| Compound | Space group | Case | observed | Method | Bulk modulus B_0 [GPa] |
|---|---|---|---|---|---|
| B2Nb2Si | P63/mmc, #194 | no spin | - | r2SCAN | 232 |
| RbTlTe | Pnma | - | - | r2SCAN+rVV10 | 17 |
| BaCdO2 | P3121 | - | - | r2SCAN+rVV10 | 76 |
| Li3Se4Ta | P-43m, #215 | - | - | PBE | 10 |
| GeSiV | P3212, #153 | - | - | r2SCAN | 164 |
| GdHg2 | P6/mmm, #191 | - | - | r2SCAN | 69 |
| ClLuO | R-3m, #166 | - | - | r2SCAN+rVV10 | 46 |
| As2CuMn2Ni | P-4m2, #115 | - | - | r2SCAN | 113 |
| AsBr3Ca3 | Pm-3m, #221 | - | - | r2SCAN | 38 |
| NOPa | F-43m, #216 | - | - | r2SCAN | 250 |
| MnBe3 | P63/mmc | - | - | r2SCAN | 120 |
| Au4MgPt | Amm2, #38 | - | - | r2SCAN | 150 |
| Zn2B2O5 | C2/c | - | - | r2SCAN | 68 |
| GeMnRh | Pnma, #62 | - | - | r2SCAN | 134 |
| MnRhSb | F-43m, #216 | - | - | r2SCAN | 121 |
| IrNi2Re | I-4m2, #119 | - | - | PBE | 294 |
| KHgScO3 | P-1 | - | - | r2SCAN | 55 |
| STi | R-3m, #166 | - | - | PBE | 130 |
| Au4Mg3Zr | Im-3m, #229 | - | - | r2SCAN | 107 |
| α-GeTe | - | - | bulk modulus = 49.9 GPa | r2SCAN+rVV10 | 37 |
| SiSn2Ti5 | I4/mcm, #140 | - | - | r2SCAN | 125 |
| AgAlHg2Se4 | I-42m, #121 | - | - | r2SCAN+rVV10 | 56 |
| CoGe2O6Rb | Cmcm, #63 | - | - | r2SCAN+rVV10 | 79 |
| tetradymite-type Hf2PTe2 | R-3m | - | - | r2SCAN | 33 |
| BeFe2Ni3 | P4/mmm, #123 | - | - | r2SCAN | 195 |
| B2CGd | Cmmm, #65 | - | - | r2SCAN | 170 |
| Gd2Ni2Pb | Cmmm, #65 | - | - | r2SCAN | 78 |
| NiPdTe | Pnma, #62 | - | - | r2SCAN | 129 |
| B4Cr2Sc | Immm, #71 | no spin | - | r2SCAN | 255 |
| BO4Sb | I41/amd, #141 | - | - | PBE | 194 |
| B2LaNi3 | P6/mmm, #191 | no spin | - | r2SCAN | 180 |
| AlAu3 | Pm-3m, #221 | - | - | r2SCAN | 152 |